Calculated properties

orthorhombic ordered Mg0.75Cd0.25O in Pmmm, calculated at 300 K / DFT (r2SCAN) / ω at 50% κph accumulation 86 cm-1 / ω at 90% κph accumulation 327 cm-1
Y2Mn2O7 in Fd-3m, at 300 K / r2SCAN+U / ω at 50% κph accumulation 70 cm-1 / ω at 90% κph accumulation 244 cm-1
orthorhombic HoMoB4 in Pbam, calculated at 300 K / DFT (r2SCAN) / ω at 50% κph accumulation 73 cm-1 / ω at 90% κph accumulation 137 cm-1
Ca2ZnBiN in P4/mmm, at 600 K / DFT (r2SCAN) / ω at 50% κph accumulation 59 cm-1 / ω at 90% κph accumulation 197 cm-1
orthorhombic SrMnO(BO3) in Pnma, calculated at 600 K / r2SCAN+U / ω at 50% κph accumulation 64 cm-1 / ω at 90% κph accumulation 454 cm-1
monoclinic Cs2AlP3O10 in P2_1/c, calculated at 300 K / DFT (r2SCAN) / ω at 50% κph accumulation 33 cm-1 / ω at 90% κph accumulation 297 cm-1
monoclinic Cu2MnGeTe2S2 in C2, calculated at 300 K / DFT (r2SCAN) / ω at 50% κph accumulation 32 cm-1 / ω at 90% κph accumulation 57 cm-1
monoclinic Cu2ZrTeSeS in C2/m, calculated at 300 K / DFT (r2SCAN) / ω at 50% κph accumulation 31 cm-1 / ω at 90% κph accumulation 73 cm-1
monoclinic Ag2CoCr2S6 in C2/m, calculated at 300 K / DFT (r2SCAN) / ω at 50% κph accumulation 72 cm-1 / ω at 90% κph accumulation 159 cm-1
orthorhombic ordered Ba0.5Ca0.5Ga2O4 in Imm2, calculated at 300 K / DFT (r2SCAN) / ω at 50% κph accumulation 49 cm-1 / ω at 90% κph accumulation 225 cm-1
SrAuO2 in C2/m, at 300 K / DFT (r2SCAN) / ω at 50% κph accumulation 50 cm-1 / ω at 90% κph accumulation 160 cm-1
monoclinic Y2TeO6 in P2_1/c, calculated at 600 K / DFT (r2SCAN) / ω at 50% κph accumulation 55 cm-1 / ω at 90% κph accumulation 240 cm-1
Mg2SnVO6 in P1, at 300 K / r2SCAN+U / ω at 50% κph accumulation 74 cm-1 / ω at 90% κph accumulation 198 cm-1
orthorhombic CaZn2Ti2O7 in Imm2, calculated at 600 K / DFT (r2SCAN) / ω at 50% κph accumulation 74 cm-1 / ω at 90% κph accumulation 345 cm-1
rhombohedral Sr6BiAl(BO3)6 in R-3, calculated at 600 K / DFT (r2SCAN) / ω at 50% κph accumulation 51 cm-1 / ω at 90% κph accumulation 195 cm-1
orthorhombic CaMg2CrN4 in Pmn2_1, calculated at 600 K / DFT (r2SCAN) / ω at 50% κph accumulation 76 cm-1 / ω at 90% κph accumulation 254 cm-1
orthorhombic TaO2 in Pbca, calculated at 300 K / DFT (r2SCAN) / ω at 50% κph accumulation 66 cm-1 / ω at 90% κph accumulation 196 cm-1
Sr2Bi2O7 in Imma, at 300 K / DFT (r2SCAN) / ω at 50% κph accumulation 42 cm-1 / ω at 90% κph accumulation 227 cm-1
sillenite-type Bi12VO20, calculated at 300 K / r2SCAN+U / ω at 50% κph accumulation 27 cm-1 / ω at 90% κph accumulation 187 cm-1
rhombohedral GeP in R3m, calculated at 300 K / r2SCAN+rVV10 / ω at 50% κph accumulation 79 cm-1 / ω at 90% κph accumulation 141 cm-1
orthorhombic LaPO4 in Cmcm, calculated at 300 K / DFT (r2SCAN) / ω at 50% κph accumulation 67 cm-1 / ω at 90% κph accumulation 163 cm-1
rock-salt InN in Fm-3m, at 300 K / DFT (r2SCAN) / ω at 50% κph accumulation 73 cm-1 / ω at 90% κph accumulation 214 cm-1
tetragonal CdSb2 in I4_122, calculated at 300 K / r2SCAN+rVV10 / ω at 50% κph accumulation 24 cm-1 / ω at 90% κph accumulation 67 cm-1
monoclinic Y2Te4O11 in C2/c, calculated at 600 K / DFT (r2SCAN) / ω at 50% κph accumulation 44 cm-1 / ω at 90% κph accumulation 181 cm-1